First-principles data

PdYLiGe in F$\bar{4}$3m; DFT-PBEsol; E$_f$ -0.8 eV per atom
KCP in Cc; PET-OMat-S (machine-learned potential) (remark: doubtful: it relaxed to a cell whose proportions differ from the given one's by over 8%); E$_f$ 0.5 eV per atom
VZrC$_2$ in P6$_3$/mmc; MACE-MPA-0 (machine-learned potential) (remark: doubtful: it relaxed to a cell whose proportions differ from the given one's by over 8%); E$_f$ -0.6 eV per atom
Hg6SeTe5 in P3m1; DFT-PBEsol; E$_f$ -0.1 eV per atom
Cu$_2$RhTi in I4/mmm; PET-OMAD-S (machine-learned potential); E$_f$ -0.4 eV per atom
SnTaTiHf in P4mm; DFT-HSE06; E$_f$ -0.3 eV per atom
GaTiSc$_2$ in P4/mmm; SevenNet-l3i5 (machine-learned potential); E$_f$ -0.2 eV per atom
CdTl$_2$F$_4$ in I4/mmm; PET-MAD-S 1.6 (machine-learned potential); E$_f$ -2.2 eV per atom